Computed values

- orthorhombic CrWB8 (chromium tungsten boride) in Pmmm, #47: r²SCAN average distance from W to its 12 nearest neighbors 2.262 Å